Calculated properties

| Formula | Space group | Case | Theory | Remark | Result |
|---|---|---|---|---|---|
| CuSY₂ | Cmcm, orthorhombic | - | DFT (r2SCAN) | metallic, and in good metals electrons carry most of the heat | bulk over shear modulus 2.16; longitudinal sound speed 5.10 km/s; transverse sound speed 2.73 km/s; mean sound speed 3.04 km/s; Debye temperature 326 K; minimum lattice thermal conductivity 0.76 W/(m K) |
| V12Sn3Ge | Pmmm | - | DFT (r2SCAN) | - | mean Bader charge (V) 0.42 e; mean Bader charge (Sn) -1.25 e; mean Bader charge (Ge) -1.32 e |
| AlC₆Mn₂₂ | Fm-3m, cubic | - | DFT (r2SCAN) | - | states at the Fermi level per eV per atom of its element (Mn 3d) 0.71; states at the Fermi level per eV per atom of its element (Al 3p) 0.23; states at the Fermi level per eV per atom of its element (C 2p) 0.11 |
| Ge₃NbTa₄ | I4/mcm, tetragonal | - | DFT (r2SCAN) | - | permittivity at 633 nm (ε1) 5.1; permittivity at 633 nm (ε2) 26 |
| AlCu₄GaScTi | P4/mmm, tetragonal | - | DFT (r2SCAN) | - | reflectance (450 nm) 41 %; reflectance (550 nm) 38 %; reflectance (633 nm) 46 %; reflectance (650 nm) 47 % |
| LaNi2SnN | Cmcm | - | DFT (r2SCAN) | - | electrons per atom (filled shells, Sn 5s) 1.4; band centre from the Fermi level (filled shells, Sn 5s) -8.02 eV; electrons per atom (filled shells, Sn 5p) 2.9; band centre from the Fermi level (filled shells, Sn 5p) -3.12 eV; electrons per atom (filled shells, N 2p) 4.1; band centre from the Fermi level (filled shells, N 2p) -3.66 eV |
| CaNpO₈Se₂ | P-1, triclinic | - | r2SCAN shifted to the HSE06 gap | - | refractive index at 589 nm (at 33° from c) 1.86; refractive index at 589 nm (at 34° from a) 1.93; refractive index at 589 nm (at 20° from b) 1.96 |
| Al₃PdPt | P3m1, trigonal | - | DFT (r2SCAN) | - | permittivity at 633 nm (ε1) 5.9; permittivity at 633 nm (ε2) 16 |
| HgMnO₆Te | P312, trigonal | - | hybrid DFT (HSE06) | - | sizes of the largest moments within atomic spheres (Mn) 2.64 μB |
| Ti2Co7 | Fmmm | - | DFT (r2SCAN) | - | states at the Fermi level 0.85 per eV per atom |
| MnO₈Sb₂Ti | Cmmm, orthorhombic | 121Sb Mössbauer parameters | DFT (r2SCAN) | - | isomer shift against InSb (Sb) 7.59 mm/s; quadrupole coupling (Sb) -4.71 mm/s; field gradient Vzz (Sb) 10.8 ×10²¹ V/m²; field gradient's asymmetry (Sb) 0.65 |
| N₄Na₂ThU | P2/m, monoclinic | - | DFT (r2SCAN) | - | mean Bader basin volume (Na) 9.3 Å³; mean Bader basin volume (Th) 19.7 Å³; mean Bader basin volume (U) 16.1 Å³; mean Bader basin volume (N) 17.9 Å³ |
| C₈H₇IO₂Ru | P-1, triclinic | - | DFT (r2SCAN) | - | r2SCAN gap without the coupling 2.56 eV |
| CeN₅Tm₄ | I4/m, tetragonal | - | DFT (r2SCAN) | - | formation energy -2.02 eV per atom |
| PdSr₄ | Pm-3m, cubic | - | DFT (r2SCAN) | - | electrons per atom (filled shells, Pd 4d) 9.8; band centre from the Fermi level (filled shells, Pd 4d) -2.85 eV |
| CoO₈P₂SrZn | P-1, triclinic | - | r2SCAN+U | - | mean Bader charge (Sr) 1.71 e; mean Bader charge (Zn) 1.41 e; mean Bader charge (Co) 1.45 e; mean Bader charge (P) 3.87 e; mean Bader charge (O) -1.54 e |